When Sc₁₅N₁₇ (I4mm) is calculated with r²SCAN+rVV10, the formation energy from the elements is -1.94 eV per atom. When TaScC₂ (Fd3̄m) is calculated with r2SCAN meta-GGA, the formation energy from the elements is -0.82 eV per atom. We ran r²SCAN+rVV10 on RbSeS (P1̄) and found that its formation energy from the elements is -0.79 eV per atom. When Ru₆Nb₇B₈ (Pm) is calculated with r2SCAN meta-GGA, the formation energy from the elements is -0.58 eV per atom. When Ir₂Co₆Mn (P3̄1m) is calculated with r2SCAN meta-GGA, the formation energy from the elements is 0.01 eV per atom. We ran r2SCAN meta-GGA on AuSnO4 (Cmmm) and found that its formation energy from the elements is -0.80 eV per atom. When CdSc4Hf(AsO4)6 (Imm2) is calculated with r2SCAN meta-GGA, the formation energy from the elements is -2.30 eV per atom. When Pt6CuGe (Fm-3m) is calculated with r2SCAN meta-GGA, the formation energy from the elements is -0.19 eV per atom. When Mg₂BaLi₂Si₂ (R3̄m) is calculated with r²SCAN+rVV10, the formation energy from the elements is -0.37 eV per atom. When Cu₃Ir (I4₁32) is calculated with r2SCAN meta-GGA, the formation energy from the elements is 0.05 eV per atom. We ran r²SCAN+U on delafossite CuFeO2 (R-3m) and found that its formation energy from the elements is -1.26 eV per atom. As measured, CuFeO2 (R-3m) has a formation enthalpy of -127.3 kcal/mol (single crystal, 298 K). When AlIrZr (Pnma) is calculated with HSE06 hybrid DFT, the formation energy from the elements is -1.09 eV per atom. When AuZn₄LiSi₄F₃₀ (P1) is calculated with r²SCAN+rVV10, the formation energy from the elements is -2.84 eV per atom. We ran HSE06 hybrid DFT on Cd₃SiO₄F₂ (Pnma) and found that its formation energy from the elements is -2.06 eV per atom. When SiB₂O₅ (Pna2₁) is calculated with r2SCAN meta-GGA, the formation energy from the elements is -2.68 eV per atom. We ran r2SCAN meta-GGA on CoGe₃As₆ (P3̄1m) (spin-unpolarized) and found that its formation energy from the elements is 0.09 eV per atom.